Calculated properties

At the r2SCAN+rVV10 level, I41md TaAs(001) on P3121 GeO2(10-11) shows a d$_{min}$ (film–substrate) of 2.13 Å.
According to r2SCAN, Mo$_{3}$Ca/a-HfO$_{2}$ (remark: a learned potential made the glass) has an electrode work function (WF) after interface cleavage of 2.842 eV and a W$_{sep}$ (unrelaxed) of 2.627 J m⁻².
At the r2SCAN level, Ga in place of Si at the interface of SiO2 on Si(001), rough model (0.42×10¹⁴ per cm²) (remark: includes band bending; an idealized interface; this method failed its lab check) shows an electron potential energy step due to the dopant, SiO$_{2}$ side minus Si side of 0.30 eV.
At the HSE06 with spin–orbit coupling level, the ZnSe/ZnS$_{0.125}$Se$_{0.8125}$Te$_{0.0625}$ heterojunction, pseudomorphic on ZnSe(001) shows a ΔE$_{c}$ (ZnS$_{0.125}$Se$_{0.8125}$Te$_{0.0625}$ relative to ZnSe) of -0.001 eV, a ΔE$_{v}$ (ZnSe relative to ZnS$_{0.125}$Se$_{0.8125}$Te$_{0.0625}$) of -0.114 eV, a calculated E$_{g}$(ZnSe) of 2.323 eV and a calculated E$_{g}$(ZnS$_{0.125}$Se$_{0.8125}$Te$_{0.0625}$) of 2.209 eV.
At the r2SCAN+rVV10 with HSE06 band edges level, SrTa$_{2}$O$_{6}$(100) grown on cubic LaAlO$_{3}$(110) shows a ΔE$_{v}$ (SrTa$_{2}$O$_{6}$ relative to LaAlO$_{3}$) of -0.67 eV and a ΔE$_{c}$ (SrTa$_{2}$O$_{6}$ relative to LaAlO$_{3}$) of -0.74 eV.
At the r2SCAN+rVV10 level, TmAu(100) on Ir$_{2}$Si(100) shows a separation work of 4.96 J m⁻², a d$_{min}$ (film–substrate) of 2.64 Å and a contact potential difference of -0.94 eV.
At the r2SCAN+rVV10 level, an Ir(111) coating on ZrSiO$_{4}$(101) shows an equilibrium interface separation d$_{eq}$ of 2.28 Å.
According to r2SCAN, Er$_{3}$Si$_{5}$(0001)/Si(111) interface with interstitial F (1.3 x 10^14 cm^-2) (remark: an idealized interface; this method failed its lab check) has an E(interstitial in Si interior) − E(main interface site) of 3.59 eV, an energy change on moving from the main interface site to an interstitial site in the interface of 0.00 eV and an E(interstitial in Er$_{3}$Si$_{5}$ bulk) − E(main interface site) of 1.04 eV.
According to r2SCAN+rVV10 with HSE06 band edges, a HfTe$_{5}$(010)/AlF$_{3}$(0001) Schottky contact (remark: this method failed a lab check: a barrier's change between two metals on one substrate) has an electron injection barrier of 1.31 eV and a hole injection barrier of 9.44 eV.
At the r2SCAN+rVV10 level, a stack of two TaNi$_{2}$Te$_{3}$ monolayers (remark: this method failed a lab check: work of separation) shows an interfacial work of separation of 0.351 J m⁻².
At the r2SCAN level, Ni$_{3}$Sb/AlAs(001) shows an interface energy per unit area of 1.05 J m⁻².
At the r2SCAN level, Al$_{0.25}$Ga$_{0.75}$As on GaAs(001) with Cl incorporated interstitially at the interface (1.56 x 10^14 cm^-2) shows an E(interstitial in GaAs bulk) − E(main interface site) of 0.25 eV, an energy change on moving from the main interface site to an interstitial site in the interface of 0.00 eV and an E(interstitial in Al$_{0.25}$Ga$_{0.75}$As bulk) − E(main interface site) of 0.04 eV.